- Ni(dmap)2 adsorbed on Ni/Si-terminated NiSi(111) precovered with 3.9 CH3 per nm², 1.54 nm² cell, dmap: 1-dimethylamino-2-propoxide: rev-vdW-DF2 (remark: a bond is so stretched that an adsorbate may be little more than its pieces) Ni-N bond length within the adsorbate 2.10 Å